formula & system & functional & remark & harmonic wavenumber [cm-1] & harmonic wavenumber with D in place of H [cm-1] \\
\hline
hydroxylated α-cristobalite SiO2(101) (single silanols, 4.9 OH/nm²) & band of the antisymmetric Si-O stretch of O bonded to two Si (one mode per cell) at the reacting site before the step O-SiMe3* + MoO2Cl2 → O-MoO2Cl* + SiMe3Cl (earlier: SiMe3(NMe2) binds at O-H and loses NMe2 as HNMe2), supercell cross-section 1.6 nm² & r2SCAN+rVV10 & such values missed their lab check in r2SCAN+rVV10 & 1085 & 1085 \\